We ran RPBE//rev-vdW-DF2 on MoO2F2(ads) → MoOF2(ads) + O(ads) on the Mo(111) surface (remark: this method puts whole depositions too far uphill) and found that its energy of reaction with all species adsorbed separately is 0.00 eV.
When CH3CH2CH3(ads) → CH3CH2CH2(ads) + H(ads) on the Ru(0001) surface is calculated with RPBE//rev-vdW-DF2 (remark: not checked against measurements), the energy of reaction with all species adsorbed separately is 0.25 eV.